Calculated properties

| compound | symmetry | theory | result |
|---|---|---|---|
| Sr2GaSiAs | P21/m | PBEsol | mean atomic volume 28.2 Å3/atom |
| ScGaBr6 | Fm-3m | LAK | ΔHf -1.31 eV/atom |